Computed values

1. K6B2SbAsP2 in P1: PBEsol+D3(BJ) (remark: doubtful: it includes the strain energy of another functional's geometry) mixing energy relative to K6B2AsP3 and K6B2Sb3As in the P1 structure 0.527 meV/atom